| Crystal | Space group | Case | Functional | Remark | Result |
|---|---|---|---|---|---|
| silicon-I | - | substitutional Er impurity, charge -1, Er relaxed off the site, no free-carrier scattering | PBEsol (partly with r2SCAN force constants) + T-matrix and Boltzmann transport | the same calculation in r2SCAN missed its lab check on dopants that give free carriers; from a small supercell, whose images affect the defect strongly; rough, as it relaxed to another structure than r2SCAN's; that move may be an artifact of one k-point; rough, as its distortion may be an artifact of one k-point | lattice thermal conductivity at 300 K (1e17 defects/cm³) 129 W/(m K); lattice thermal conductivity at 300 K (1e18 defects/cm³) 118 W/(m K); lattice thermal conductivity at 300 K (1e19 defects/cm³) 78.6 W/(m K); lattice thermal conductivity at 300 K (1e20 defects/cm³) 30.6 W/(m K) |
| indium gallium zinc oxide (ZnInGaO4) | No. 160 | La substitutional on Zn, ordered model, charge +1, no free-carrier scattering, 1e20 defects/cm³ | PBEsol (partly with r2SCAN force constants) + T-matrix and Boltzmann transport | the same calculation in r2SCAN missed its lab check on dopants that give free carriers; the defect's scattering is probably a little low; the real, disordered material conducts heat much less well | lattice thermal conductivity at 300 K (perpendicular to c) 15.4 W/(m K); lattice thermal conductivity at 300 K (along c) 11.3 W/(m K) |
| cubic diamond (carbon) | - | substitutional Te impurity, charge +2, no free-carrier scattering, 1e20 defects/cm³ | r2SCAN + T-matrix and Boltzmann transport | this method missed its lab check on dopants that give free carriers | lattice thermal conductivity at 300 K (free paths limited by boundaries to 20 nm) 61.8 W/(m K); lattice thermal conductivity at 300 K (free paths limited by boundaries to 100 nm) 163 W/(m K); lattice thermal conductivity at 300 K (free paths limited by boundaries to 1000 nm) 289 W/(m K) |
| 4H-silicon carbide | No. 186 | Sc substitutional on Si, 4H polytype, quasi-cubic (k) Si site, charge -1, no free-carrier scattering, averaged over directions | r2SCAN + T-matrix and Boltzmann transport | this method missed its lab check on dopants that give free carriers; the defect's scattering is probably a little low | lattice thermal conductivity at 300 K (1e17 defects/cm³) 427 W/(m K); lattice thermal conductivity at 300 K (1e18 defects/cm³) 417 W/(m K); lattice thermal conductivity at 300 K (1e19 defects/cm³) 352 W/(m K); lattice thermal conductivity at 300 K (1e20 defects/cm³) 214 W/(m K); lattice thermal conductivity at 300 K (1e21 defects/cm³) 95.3 W/(m K) |
| α-alumina | No. 167 | Co substitutional on Al, charge -1, 3 unpaired electrons, no free-carrier scattering, averaged over directions | r2SCAN + T-matrix and Boltzmann transport | this method missed its lab check on dopants that give free carriers; the defect's scattering is probably a little low; leaves out scattering by the defect's spin or reorientation | lattice thermal conductivity at 300 K (1e17 defects/cm³) 39.5 W/(m K); lattice thermal conductivity at 300 K (1e18 defects/cm³) 39.4 W/(m K); lattice thermal conductivity at 300 K (1e19 defects/cm³) 38.5 W/(m K); lattice thermal conductivity at 300 K (1e20 defects/cm³) 32.7 W/(m K); lattice thermal conductivity at 300 K (1e21 defects/cm³) 19.8 W/(m K) |
| wurtzite gallium nitride | - | averaged over directions | r2SCAN + Boltzmann transport (3- and 4-phonon scattering) | only informally compared with measurements | lattice thermal conductivity at 300 K (isotopically pure) 332 W/(m K) |
| beta-silicon nitride | - | B substitutional on Si, charge -1, no free-carrier scattering, 1e20 defects/cm³, averaged over directions | PBEsol (partly with r2SCAN force constants) + T-matrix and Boltzmann transport | the same calculation in r2SCAN missed its lab check on dopants that give free carriers; the defect's scattering is probably a little low; this method makes the pure crystal's conductivity far too high | lattice thermal conductivity at 300 K (free paths limited by boundaries to 20 nm) 20.7 W/(m K); lattice thermal conductivity at 300 K (free paths limited by boundaries to 100 nm) 48.9 W/(m K); lattice thermal conductivity at 300 K (free paths limited by boundaries to 1000 nm) 97.5 W/(m K) |
| corundum-type gallium oxide | - | Sb substitutional on Ga, neutral, 1e20 defects/cm³ | r2SCAN + T-matrix and Boltzmann transport | this method missed its lab check | lattice thermal conductivity at 300 K (perpendicular to c) 13.9 W/(m K); lattice thermal conductivity at 300 K (along c) 14.2 W/(m K) |
| wurtzite AlN | P63mc | H on N's site, charge +2, no free-carrier scattering, 1e20 defects/cm³ | HSE06 (partly with r2SCAN force constants) + T-matrix and Boltzmann transport | the same calculation in r2SCAN missed its lab check on dopants that give free carriers; the defect's scattering is probably a little low | lattice thermal conductivity at 300 K (perpendicular to c) 167 W/(m K); lattice thermal conductivity at 300 K (along c) 153 W/(m K) |
| diamond-cubic Ge | Fd-3m | Si on Ge's site, neutral, 1e20 defects/cm³ | PBEsol (partly with r2SCAN force constants) + T-matrix and Boltzmann transport | the same calculation in r2SCAN missed its lab check; the host's gap nearly or wholly closes in this functional | lattice thermal conductivity at 300 K (free paths limited by boundaries to 20 nm) 6.78 W/(m K); lattice thermal conductivity at 300 K (free paths limited by boundaries to 100 nm) 14.2 W/(m K); lattice thermal conductivity at 300 K (free paths limited by boundaries to 1000 nm) 26.4 W/(m K) |
| cubic boron arsenide | - | Sb substitutional on As, neutral | PBEsol (partly with r2SCAN force constants) + T-matrix and Boltzmann transport | the same calculation in r2SCAN missed its lab check | lattice thermal conductivity at 300 K (1e17 defects/cm³) 1240 W/(m K); lattice thermal conductivity at 300 K (1e18 defects/cm³) 1150 W/(m K); lattice thermal conductivity at 300 K (1e19 defects/cm³) 695 W/(m K); lattice thermal conductivity at 300 K (1e20 defects/cm³) 222 W/(m K); lattice thermal conductivity at 300 K (1e21 defects/cm³) 78.8 W/(m K) |
| zincblende aluminum arsenide | - | Si substitutional on As, charge -1, no free-carrier scattering, 1e20 defects/cm³ | HSE06 (partly with r2SCAN force constants) + T-matrix and Boltzmann transport | the same calculation in r2SCAN missed its lab check on dopants that give free carriers; the defect's scattering is probably a little low | lattice thermal conductivity at 300 K (free paths limited by boundaries to 20 nm) 8.41 W/(m K); lattice thermal conductivity at 300 K (free paths limited by boundaries to 100 nm) 21.0 W/(m K); lattice thermal conductivity at 300 K (free paths limited by boundaries to 1000 nm) 44.3 W/(m K) |
| ZB indium arsenide | - | Si substitutional on In, charge +1, no free-carrier scattering, 1e20 defects/cm³ | HSE06 (partly with r2SCAN force constants) + T-matrix and Boltzmann transport | the same calculation in r2SCAN missed its lab check on dopants that give free carriers; the defect's scattering is probably a little low | lattice thermal conductivity at 300 K (with only the defect's force-constant change) 22.0 W/(m K) |
| cassiterite (tin dioxide) | - | Na substitutional on Sn, charge -3, no free-carrier scattering, 1e20 defects/cm³, averaged over directions | PBEsol (partly with r2SCAN force constants) + T-matrix and Boltzmann transport | the same calculation in r2SCAN missed its lab check on dopants that give free carriers; the defect's scattering is probably a little low; the change in the bonds probably reaches beyond the atoms calculated | lattice thermal conductivity at 300 K (free paths limited by boundaries to 20 nm) 8.47 W/(m K); lattice thermal conductivity at 300 K (free paths limited by boundaries to 100 nm) 14.3 W/(m K); lattice thermal conductivity at 300 K (free paths limited by boundaries to 1000 nm) 21.4 W/(m K) |
| cubic indium oxide | - | Ta substitutional on In, C2-symmetric In site, charge +2, no free-carrier scattering, 1e20 defects/cm³ | r2SCAN + T-matrix and Boltzmann transport | this method missed its lab check on dopants that give free carriers; the defect's scattering is probably a little low | lattice thermal conductivity at 300 K (free paths limited by boundaries to 20 nm) 3.49 W/(m K); lattice thermal conductivity at 300 K (free paths limited by boundaries to 100 nm) 5.72 W/(m K); lattice thermal conductivity at 300 K (free paths limited by boundaries to 1000 nm) 9.62 W/(m K) |
| zincblende GeSi | - | Fe substitutional on Ge, ordered model, neutral | PBEsol (partly with r2SCAN force constants) + T-matrix and Boltzmann transport | the same calculation in r2SCAN missed its lab check; from a small supercell, whose images affect the defect strongly; the real, disordered material conducts heat much less well | lattice thermal conductivity at 300 K (1e17 defects/cm³) 109 W/(m K); lattice thermal conductivity at 300 K (1e18 defects/cm³) 108 W/(m K); lattice thermal conductivity at 300 K (1e19 defects/cm³) 101 W/(m K); lattice thermal conductivity at 300 K (1e20 defects/cm³) 67.9 W/(m K); lattice thermal conductivity at 300 K (1e21 defects/cm³) 27.9 W/(m K) |
| AlSb | F-43m | Te on Sb's site, charge +1, no free-carrier scattering, 1e20 defects/cm³ | HSE06 (partly with r2SCAN force constants) + T-matrix and Boltzmann transport | the same calculation in r2SCAN missed its lab check on dopants that give free carriers; the defect's scattering is probably a little low | lattice thermal conductivity at 300 K (free paths limited by boundaries to 20 nm) 5.96 W/(m K); lattice thermal conductivity at 300 K (free paths limited by boundaries to 100 nm) 16.8 W/(m K); lattice thermal conductivity at 300 K (free paths limited by boundaries to 1000 nm) 39.3 W/(m K) |
| zincblende boron nitride | - | Hf substitutional on B, charge +1, no free-carrier scattering, 1e20 defects/cm³ | r2SCAN + T-matrix and Boltzmann transport | this method missed its lab check on dopants that give free carriers; the defect's scattering is probably a little low | lattice thermal conductivity at 300 K (free paths limited by boundaries to 20 nm) 54.6 W/(m K); lattice thermal conductivity at 300 K (free paths limited by boundaries to 100 nm) 127 W/(m K); lattice thermal conductivity at 300 K (free paths limited by boundaries to 1000 nm) 199 W/(m K) |
| cubic indium phosphide | No. 216 | Si substitutional on P, charge -1, no free-carrier scattering, 1e20 defects/cm³ | r2SCAN + T-matrix and Boltzmann transport | this method missed its lab check on dopants that give free carriers; the defect's scattering is probably a little low; the change in the bonds probably reaches beyond the atoms calculated | lattice thermal conductivity at 300 K (with only the defect's force-constant change) 49.2 W/(m K) |